Computed values

compound; method; remark; barrier for descending the step by a hop, from its upper edge [eV]; Ehrlich-Schwoebel barrier by a hop (descent saddle less terrace saddle) [eV]
one adsorbed molybdenum atom at a step with a triangular microfacet (B type) on the (0001) surface of titanium; RPBE; "the same calculation in r2SCAN+rVV10 missed its lab check on barriers; the adatom is metastable, as it's lower once it enters or rearranges the surface; it may sink or react before it hops; the program warned about an electronic state"; 1.785; 0.867